When the gas-phase dissociative ionization e⁻ + MoCl4(OMe) → MoCl3(OMe) + Cl⁺ + 2 e⁻ is calculated with PBE0-D3(BJ)//ωB97X-D3(BJ) (remark: not checked against measurements), the thermochemical threshold energy at 0 K is 15.35 eV.
When NiAs-type CuSn (P63/mmc, no. 194) is calculated with LAK (remark: not checked against measurements), the product ρλ of resistivity and mean free path (constant mean free path, along a) is 9.12 ×10⁻¹⁶ Ω m², the product ρλ of resistivity and mean free path (constant mean free path, along c) is 10.6 ×10⁻¹⁶ Ω m² and the product ρλ of resistivity and mean free path (constant mean free path, averaged over directions) is 9.57 ×10⁻¹⁶ Ω m².
We ran B2GP-PLYP-D3(BJ)//ωB97X-D3(BJ) on the gas-phase dissociative ionization e⁻ + SiEtF3 → SiF3⁺ + C2H5 + 2 e⁻ (remark: not checked against measurements) and found that its thermochemical threshold energy at 0 K is 13.20 eV.
When the reaction Mo(CO)6 → Mo(CO)5* + CO at a full inhibitor layer of pivalic acid (bound by tBuCOOH + OH* → C5H9O2* + H2O; 3.6 per nm²) on a-Al2O3 with a surface OH coverage of 7.2 per nm² (1.11 nm² cell, gas at 10 Pa) is calculated with transition-state theory on HSE06-D3(BJ)//r2SCAN+rVV10 (remark: not checked against measurements; from a constrained structure, not a true saddle; one patch of a glass that a learned potential made; the final products' energy is unknown; the slab has a lower form; with estimated vibrations), the log10 of the net rate per site in s⁻¹, ignoring competing reactions (150 °C) is -70.8, the log10 of the net rate per site in s⁻¹, ignoring competing reactions (250 °C) is -57.3 and the log10 of the net rate per site in s⁻¹, ignoring competing reactions (350 °C) is -48.2.
When an O atom (bonded to 3 In and 1 Zn; 3.68 Å from the defect) at interstitial H (charge -1; as H on metal; nearest metals In at 1.9 Å, In at 2.2 Å, Ga at 2.6 Å, Ga at 2.6 Å and Zn at 2.8 Å) in a-InGaZnO4 is calculated with r2SCAN meta-GGA (remark: not checked against measurements; a learned potential made the glass; usually not the lowest form at this charge; without the cell's charged background, about 0.2 eV higher per unit of positive charge; with the core hole its sign may differ), the initial-state O 1s binding-energy shift (relative to its element's mean in the defect-free film) is -0.15 eV and the initial-state O 1s binding-energy shift (relative to the same atom without the defect) is -0.07 eV.
When HfCl4 adsorbed on a full inhibitor layer of butylamine (bound by BuNH2 → C4H10N* + ½ H2; 2.5 per nm²) on bare Ru(0001) surface (1.57 nm² cell) is calculated with optB88-vdW//r2SCAN+rVV10 (remark: not checked against measurements), the molecular adsorption energy (negative if bound) is -1.04 eV.
When one Pb atom on a free-standing trigonal-prismatic (1H) TaS2 monolayer lacking one S atom in the upper face and the S atom directly beneath it (where it lands, in a periodic sheet of 46 atoms) is calculated with rev-vdW-DF2, the work function (on the atom's side) is 5.57 eV.
We ran HSE06 + Boltzmann transport with a constant mean free path on NaMo6Se8 (R-3) (r2SCAN structure) (remark: the same calculation in r2SCAN missed its lab check) and found that its apparent carrier density from the size of the mean Hall coefficient at 295 K is 0.407 ×10²² cm⁻³ and its Hall mobility at 295 K per nm of mean free path is 3.07 cm²/(V s).
When a Cl atom (in Cl3Hf; bonded to Hf; accepting an H bond from O; one of 3 alike) of the adsorbed product of the step O-H* + HfCl4 → O-HfCl3* + HCl on (0001) face of GaN with three quarters of its outermost gallium atoms bound to OH and the remainder to H2O (coverage 0.95 per nm²) is calculated with HSE06 ΔSCF on r2SCAN+rVV10 geometries (remark: not checked against measurements; the slab has an unscreened polarization field; the surface is metastable, as it has a lower form; the product may have lower forms), the core-level Cl 2p3/2 binding-energy shift (relative to Cl bonded to Hf in gaseous HfCl4) is -2.75 eV.
We ran LAK on r2SCAN geometries on an O atom (bonded to 1 In, 1 Ga and 1 Zn at 1.81 to 2.11 Å) in amorphous InGaZnO_x (In/Ga/Zn molar ratio 2/2/1) (defect-free, quenched sample 3) (remark: such values missed their lab check; a learned potential made the glass) and found that its quadrupole coupling C_Q of ¹⁷O is 4.28 MHz.
We ran rev-vdW-DF2 on r2SCAN+rVV10 geometries on the reaction Si-O + HF → Si-F + H-O of one molecule with one Si-O bond in porous organosilicate glass (SiCOH) with two methyl groups to three Si (modelled as Si27C18O45H54) (at one 1.62 Å bond picked as typical, with the attacked Si bonded to 3 O and 1 C, and the leaving O to 2 Si at an angle of 139° to the bond) (remark: barely checked against measurements; the glass is a bond-switching model; probably about 0.2 eV too low, to judge by coupled cluster on molecules; the highest of 2 saddles) and found that its transition-state energy (relative to the free gas and the empty glass) is 0.90 eV and its activation barrier (from the molecule's lowest state beside the bond) is 1.36 eV.
When the reaction SiI4* → SiI3* + I* on Si-terminated tetragonal MoSi2(112) is calculated with harmonic transition-state theory on r2SCAN+rVV10//rev-vdW-DF2 (remark: the same calculation in rev-vdW-DF2 missed its lab check on barriers; an adsorbate has partly split; the saddle is mainly another motion than the bond's breaking), the log10 of the forward rate constant in s⁻¹ (200 °C) is 4.1, the log10 of the forward rate constant in s⁻¹ (300 °C) is 5.5 and the log10 of the forward rate constant in s⁻¹ (400 °C) is 6.5.
We ran detailed balance with unit sticking on r2SCAN+rVV10//rev-vdW-DF2 on CH3Cl adsorbed on Si-terminated TaSi2(10-12) (remark: the same calculation in rev-vdW-DF2 missed its lab check on binding energies) and found that its log10 of the desorption rate constant in s⁻¹ (200 °C) is 11.7, its log10 of the desorption rate constant in s⁻¹ (300 °C) is 12.3 and its log10 of the desorption rate constant in s⁻¹ (400 °C) is 12.7.
When the etch step (*O)3Si(OH) + HF(g) + H2O(g) → (*O)2SiF(OH) + *OH + H2O(g) (HF breaking the Si-O back bond, with H2O as the proton's relay) on hydroxylated α-cristobalite SiO2(101) with 4.9 single silanols per nm² (1.63 nm² cell) is calculated with HSE06-D3(BJ)//r2SCAN+rVV10 (remark: not checked against measurements; a better way to the gas may need less), the desorption energy of the gaseous product is 0.48 eV.
When a Si interstitial defect (Si_i) in alpha-As2Te3 is calculated with HSE06 hybrid DFT (remark: the guest may have taken a host atom's site), the distance from the Si atom to its nearest neighbour, As (charge 0) is 2.38 Å.
We ran r2SCAN meta-GGA on an In atom (bonded to 5 O; to 6 O without the defect; 2.62 Å from the defect) at an O vacancy holding two H (charge 0; as two H on metals; the missing O was bonded to 4 In and 1 Zn; nearest metals Zn at 1.7 Å, In at 2.4 Å, In at 2.6 Å, In at 2.7 Å and In at 2.7 Å) in amorphous indium zinc oxide with an atomic In:Zn ratio of 5:1 (remark: such values missed their lab check, which had only other elements; a learned potential made the glass) and found that its quadrupole coupling C_Q of ¹¹⁵In is -165 MHz and its field-gradient asymmetry η is 0.29.
We ran HSE06 ΔSCF on r2SCAN geometries on a Zn atom (with a share of the trapped electrons; neighbours O at 1.83 and 2.14 Å; nearest metal Ga at 2.35 Å; 1.29 Å from the defect) at an O vacancy (charge 0; the missing O was bonded to 1 Ga and 2 Zn; nearest metals Zn at 1.3 Å, Ga at 1.8 Å, Zn at 2.8 Å, Ga at 3.0 Å and Zn at 3.1 Å) in amorphous gallium zinc oxide with an atomic Ga:Zn ratio of 2:1 (remark: not checked against measurements; a learned potential made the glass; includes a lasting rearrangement of the glass) and found that its core-level Zn 2p binding-energy shift (relative to its element's mean in the defect-free film) is -0.05 eV.
We ran HSE06 on r2SCAN geometries on glide on (001) with slip vector 1/2[110] in CSi (F-43m, no. 216) (between atomic planes 1.09 Å apart) (remark: not checked against measurements; the cell has little or no gap) and found that its unstable stacking fault energy (relaxed only along the normal) is 7872 mJ/m².
When the reaction SiF2I2* → SiF2I* + I* on Si-terminated IrSi(011) (axes b < a < c) is calculated with harmonic transition-state theory on RPBE//rev-vdW-DF2 (remark: the reactant is unbound in this method, so this means little), the log10 of the forward rate constant in s⁻¹ (200 °C) is 11.1, the log10 of the forward rate constant in s⁻¹ (300 °C) is 11.5 and the log10 of the forward rate constant in s⁻¹ (400 °C) is 11.7.
We ran r2SCAN meta-GGA on Cl solute at the Rh Σ5(210)[001] STGB (fcc) (substituting for Rh, 6.19 solute atoms per nm²) (remark: the solute changed the boundary's structure; the solute may have parted the grains) and found that its shortest Cl-Rh distance is 2.31 Å, its Bader charge of the Cl solute is -0.47 e and its expansion normal to the boundary, relative to the clean one is 1.59 Å.
We ran r2SCAN+rVV10 on Cs adatom on free-standing graphene with a divacancy (at the transition state for passing through) and found that its distance from the sheet's mid-plane is 0.79 Å, its Bader charge of Cs is 1.09 e, its Hirshfeld moment of Cs is 0.17 μB, its net spin moment is 1 μB, its shortest Cs-C distance is 2.20 Å and its deformation energy of the sheet is 4.67 eV.
When monoclinic (P21/c) Hf0.5Zr0.5O2 with Mg on 3.12% of the cation sites and compensating vacancies on 1.56% of the O sites (clamped to the polar phase's (111) plane at +3% biaxial strain, in its own lowest orientation, one quasi-random Zr16Hf15MgO63 cell) is calculated with r2SCAN+rVV10 (remark: not checked against measurements), the mean static permittivity (at fixed strain) is 19.6, the static permittivity normal to the film (at fixed strain, with its long axis at about 55° to the film's normal, its twofold axis at about 55° to the film's normal and the normal within its obtuse angle) is 20.1, the mean optical permittivity is 4.78, the lowest principal static permittivity (at fixed strain) is 16.3, the middle principal static permittivity (at fixed strain) is 20.6 and the highest principal static permittivity (at fixed strain) is 22.0.
When the ligand transfer F* + Hhfac → hfac* + HF, which hands hfac to the added Zr atom (originally bonded to 6 F) on β-ZrF4(100) + 1 ZrF4 unit (1.54 nm² cell) is calculated with HSE06-D3(BJ)//r2SCAN+rVV10 (remark: not checked against measurements; includes a rearrangement after desorption), the desorption energy of the gaseous product is -0.45 eV.
When the third intermediate in the aqueous cleavage of the Si-O bond of Si(OSiH3)F2-OSiH3 (a cluster model of SiO2) by acid hydrolysis with H3O⁺ (3 further explicit waters, etchant at 1 mol/L, associative path; at this point: adduct) is calculated with ωB97M-V/SMD//B3LYP-D4, the Si-O Wiberg bond order (bond to the leaving group) is 0.70, the intrinsic atomic orbital charge on the central Si is 2.00 e and the intrinsic atomic orbital charge on the leaving O is -1.01 e.